DFT results

With PET-MAD-S 1.6 (machine-learned potential), we obtain for Cs2AgAsBr6 [P4/mmm] a VRH shear modulus G of 12.26 GPa, a Young's modulus (Voigt–Reuss–Hill average) of 31.41 GPa, a c11 of 52.12 GPa, a c12 of 19.14 GPa, a c13 of 11.81 GPa and a c33 of 33.13 GPa.